Hg3SeS2 (C2, no. 5) / HSE06 / computed band gap 2.1 eV
MoGa15Si8Te8 (C2, no. 5) / r2SCAN+rVV10 / net magnetic moment 0.0 μB per atom